Simulation summary

* rhombohedral Mg₂InSbO₆ (R3, No. 146), +2% axial strain along [0001] at fixed cross-section: PBEsol photon energy at which the absorption coefficient reaches 10 μm⁻¹ 3.323 eV, reflectance at 589 nm 14.02 %, n at 589 nm 2.197, 589 nm extinction coefficient 0.002, n at 193 nm 1.926, 193 nm extinction coefficient 0.740
* monoclinic CuF₃ (C2/m, No. 12), shear strain of +4.5% between the [010] and [001] directions: r2SCAN+D3(BJ) photon energy at which the absorption coefficient reaches 10 μm⁻¹ 2.156 eV, reflectance at 589 nm 20.60 %, n at 589 nm 2.590, 589 nm extinction coefficient 0.400, n at 193 nm 0.580, 193 nm extinction coefficient 0.199
* orthorhombic MgHF (Pmn2₁, No. 31): r²SCAN photon energy at which the absorption coefficient reaches 10 μm⁻¹ 6.235 eV, reflectance at 589 nm 5.182 %, n at 589 nm 1.589, 589 nm extinction coefficient 0.000, n at 193 nm 2.215, 193 nm extinction coefficient 0.300
* tetragonal BaLa₂Nb₂O₉ (I4/mmm, No. 139): rev-vdW-DF2 photon energy at which the absorption coefficient reaches 10 μm⁻¹ 3.096 eV, reflectance at 589 nm 19.43 %, n at 589 nm 2.576, 589 nm extinction coefficient 0.005, n at 193 nm 2.168, 193 nm extinction coefficient 0.917
* trigonal Al₃B₃N₃SbP₂ (P31m, No. 157), +1.5% biaxial strain parallel to (0001): PBEsol+D3(BJ) photon energy at which the absorption coefficient reaches 10 μm⁻¹ 2.393 eV, reflectance at 589 nm 30.45 %, n at 589 nm 3.459, 589 nm extinction coefficient 0.112, n at 193 nm 2.803, 193 nm extinction coefficient 1.982
* monoclinic BaSrO₄ (C2/m, No. 12), at 12 GPa: GW (G0W0@HSE06) photon energy at which the absorption coefficient reaches 10 μm⁻¹ 8.877 eV, reflectance at 589 nm 8.865 %, n at 589 nm 1.848, 589 nm extinction coefficient 0.000, n at 193 nm 2.109, 193 nm extinction coefficient 0.047
* trigonal HfPtS₃Te (P3m1, No. 156), [0001] axis strained uniaxially by +4.5%: rev-vdW-DF2 photon energy at which the absorption coefficient reaches 10 μm⁻¹ 1.224 eV, reflectance at 589 nm 39.17 %, n at 589 nm 3.808, 589 nm extinction coefficient 1.386, n at 193 nm 1.896, 193 nm extinction coefficient 1.915
* Na4Y2ScInS8 (C2/m), +3% biaxial strain in the (100) plane: PBEsol photon energy at which the absorption coefficient reaches 10 μm⁻¹ 2.533 eV, reflectance at 589 nm 23.91 %, n at 589 nm 2.910, 589 nm extinction coefficient 0.099, n at 193 nm 2.025, 193 nm extinction coefficient 1.746
* Mg2PN3 (Cmc21): PBEsol photon energy at which the absorption coefficient reaches 10 μm⁻¹ 4.931 eV, reflectance at 589 nm 13.62 %, n at 589 nm 2.170, 589 nm extinction coefficient 0.000, n at 193 nm 2.585, 193 nm extinction coefficient 0.934
* KNbO3 (Pm-3m), +3% uniaxial strain along [001], other dimensions held: AK13 photon energy at which the absorption coefficient reaches 10 μm⁻¹ 2.636 eV, reflectance at 589 nm 21.17 %, n at 589 nm 2.704, 589 nm extinction coefficient 0.000, n at 193 nm 1.638, 193 nm extinction coefficient 0.725; vs experimental value: unstrained KNbO3 (Amm2): refractive index = 2.2 (single crystal, at 633 nm)
* tetragonal Rb₂ZrClBr₅ (I4mm, No. 107): r2SCAN0 photon energy at which the absorption coefficient reaches 10 μm⁻¹ 5.251 eV, reflectance at 589 nm 8.213 %, n at 589 nm 1.803, 589 nm extinction coefficient 0.000, n at 193 nm 1.551, 193 nm extinction coefficient 0.717
* trigonal HgZn₇S₆Se₂ (P3m1, No. 156): r²SCAN photon energy at which the absorption coefficient reaches 10 μm⁻¹ 3.264 eV, reflectance at 589 nm 20.46 %, n at 589 nm 2.645, 589 nm extinction coefficient 0.121, n at 193 nm 2.641, 193 nm extinction coefficient 2.118
* orthorhombic La₃FeO₆ (Cmc2₁, No. 36): PBEsol photon energy at which the absorption coefficient reaches 10 μm⁻¹ 2.944 eV, reflectance at 589 nm 17.36 %, n at 589 nm 2.429, 589 nm extinction coefficient 0.000, n at 193 nm 2.154, 193 nm extinction coefficient 1.221
* tetragonal BaLaFeHfO₆ (I4̄, No. 82): HSE06 (remark: not the ground state) photon energy at which the absorption coefficient reaches 10 μm⁻¹ 4.599 eV, reflectance at 589 nm 12.74 %, n at 589 nm 2.110, 589 nm extinction coefficient 0.000, n at 193 nm 2.254, 193 nm extinction coefficient 0.537
* tetragonal MgGeP₂ (I4̄2d, No. 122), +2% biaxial strain parallel to (001): HSE06 photon energy at which the absorption coefficient reaches 10 μm⁻¹ 3.003 eV, reflectance at 589 nm 25.98 %, n at 589 nm 3.079, 589 nm extinction coefficient 0.000, n at 193 nm 2.152, 193 nm extinction coefficient 2.480
* orthorhombic N (C222₁, No. 20), at 2 GPa: r2SCAN+D3(BJ) photon energy at which the absorption coefficient reaches 10 μm⁻¹ 8.118 eV, reflectance at 589 nm 4.130 %, n at 589 nm 1.510, 589 nm extinction coefficient 0.000, n at 193 nm 1.690, 193 nm extinction coefficient 0.000; vs experimental value: N2 (solid) at ambient pressure: refractive index = 1.22 (4 K)
* monoclinic Ga₈N₂AsP₃Sb₂ (C2, No. 5): r2SCANh photon energy at which the absorption coefficient reaches 10 μm⁻¹ 2.555 eV, reflectance at 589 nm 33.73 %, n at 589 nm 3.766, 589 nm extinction coefficient 0.135, n at 193 nm 1.895, 193 nm extinction coefficient 2.576
* orthorhombic CsNa₂CdF₅ (Immm, No. 71): HSE06 photon energy at which the absorption coefficient reaches 10 μm⁻¹ 7.725 eV, reflectance at 589 nm 3.146 %, n at 589 nm 1.431, 589 nm extinction coefficient 0.000, n at 193 nm 1.559, 193 nm extinction coefficient 0.000
* stannite Cu₂ZnSiS₄, +1.6% equibiaxial strain in (110), other strain components zero: HSE06 photon energy at which the absorption coefficient reaches 10 μm⁻¹ 3.853 eV, reflectance at 589 nm 18.23 %, n at 589 nm 2.490, 589 nm extinction coefficient 0.000, n at 193 nm 2.533, 193 nm extinction coefficient 1.459
* orthorhombic In₄AlP₄Sb (Imm2, No. 44), at 1 GPa: r²SCAN photon energy at which the absorption coefficient reaches 10 μm⁻¹ 2.350 eV, reflectance at 589 nm 32.28 %, n at 589 nm 3.602, n at 193 nm 1.277, 193 nm extinction coefficient 2.500
* monoclinic FeSO₄ (C2/c, No. 15): HSE06 photon energy at which the absorption coefficient reaches 10 μm⁻¹ 4.198 eV, reflectance at 589 nm 6.249 %, n at 589 nm 1.667, 589 nm extinction coefficient 0.000, n at 193 nm 1.748, 193 nm extinction coefficient 0.000
* tetragonal Cs₅AuO₂Te (P4/mmm, No. 123), +1.5% axial strain along [001] at fixed cross-section: PBEsol photon energy at which the absorption coefficient reaches 10 μm⁻¹ 2.563 eV, reflectance at 589 nm 16.31 %, n at 589 nm 2.353, 589 nm extinction coefficient 0.058, n at 193 nm 1.555, 193 nm extinction coefficient 1.068
* orthorhombic Cs₂TlPO₄ (Imm2, No. 44): RS-DDH photon energy at which the absorption coefficient reaches 10 μm⁻¹ 6.105 eV, reflectance at 589 nm 6.949 %, n at 589 nm 1.716, 589 nm extinction coefficient 0.000, n at 193 nm 2.124, 193 nm extinction coefficient 0.355
* rhombohedral Sc₂PbZrO₆ (R3, No. 146): r2SCAN0 photon energy at which the absorption coefficient reaches 10 μm⁻¹ 5.815 eV, reflectance at 589 nm 12.84 %, n at 589 nm 2.117, 589 nm extinction coefficient 0.000, n at 193 nm 2.631, 193 nm extinction coefficient 0.359